{"compound": "Ir3NpCs2O12", "space_group": "R-3m, #166", "method": "r²SCAN", "mean net atomic charge of Cs from Bader analysis [e]": 0.92, "mean net atomic charge of Np from Bader analysis [e]": 2.81, "mean net atomic charge of Ir from Bader analysis [e]": 2.22, "mean net atomic charge of O from Bader analysis [e]": -0.94}
{"compound": "Mn5S8", "space_group": "C2/m, #12", "method": "r²SCAN", "mean net atomic charge of Mn from Bader analysis [e]": 1.32, "mean net atomic charge of S from Bader analysis [e]": -0.83}
{"compound": "RhPd4Au", "space_group": "C2/m", "method": "r²SCAN", "mean net atomic charge of Rh from Bader analysis [e]": 0.14, "mean net atomic charge of Pd from Bader analysis [e]": 0.00, "mean net atomic charge of Au from Bader analysis [e]": -0.16}
{"compound": "GaIr2O6", "space_group": "P321", "method": "r²SCAN", "mean net atomic charge of Ga from Bader analysis [e]": 2.03, "mean net atomic charge of Ir from Bader analysis [e]": 1.95, "mean net atomic charge of O from Bader analysis [e]": -0.99}
{"compound": "Sn7Mg12Sr2", "space_group": "P-6, #174", "method": "r²SCAN", "mean net atomic charge of Sr from Bader analysis [e]": 1.40, "mean net atomic charge of Mg from Bader analysis [e]": 1.49, "mean net atomic charge of Sn from Bader analysis [e]": -2.95}
{"compound": "La2C2Bi", "space_group": "C2/c, #15", "method": "r²SCAN", "mean net atomic charge of La from Bader analysis [e]": 1.68, "mean net atomic charge of C from Bader analysis [e]": -0.92, "mean net atomic charge of Bi from Bader analysis [e]": -1.52}
{"compound": "CuRhS2", "space_group": "R-3m", "method": "r²SCAN", "mean net atomic charge of Cu from Bader analysis [e]": 0.41, "mean net atomic charge of Rh from Bader analysis [e]": 0.64, "mean net atomic charge of S from Bader analysis [e]": -0.53}
{"compound": "Zn3Cu2Ba2", "space_group": "C2/m, #12", "method": "r²SCAN", "mean net atomic charge of Ba from Bader analysis [e]": 1.02, "mean net atomic charge of Cu from Bader analysis [e]": -0.52, "mean net atomic charge of Zn from Bader analysis [e]": -0.33}
{"compound": "In2Sr10N3", "space_group": "C2/m, #12", "method": "r2SCAN+rVV10", "mean net atomic charge of Sr from Bader analysis [e]": 1.16, "mean net atomic charge of In from Bader analysis [e]": -2.74, "mean net atomic charge of N from Bader analysis [e]": -2.05}
{"compound": "Zr2Ti4Zn3C3", "space_group": "C2/c", "method": "r²SCAN", "mean net atomic charge of Zr from Bader analysis [e]": 1.62, "mean net atomic charge of Ti from Bader analysis [e]": 1.46, "mean net atomic charge of Zn from Bader analysis [e]": -0.94, "mean net atomic charge of C from Bader analysis [e]": -2.09}
{"compound": "AgCuCs4P2", "space_group": "C2/m, #12", "method": "r2SCAN+rVV10", "mean net atomic charge of Cs from Bader analysis [e]": 0.69, "mean net atomic charge of Cu from Bader analysis [e]": -0.07, "mean net atomic charge of Ag from Bader analysis [e]": -0.21, "mean net atomic charge of P from Bader analysis [e]": -1.24}
{"compound": "AuPd6La2B", "space_group": "C2/m, #12", "method": "r²SCAN", "mean net atomic charge of La from Bader analysis [e]": 1.64, "mean net atomic charge of Pd from Bader analysis [e]": -0.47, "mean net atomic charge of Au from Bader analysis [e]": -0.71, "mean net atomic charge of B from Bader analysis [e]": 0.24}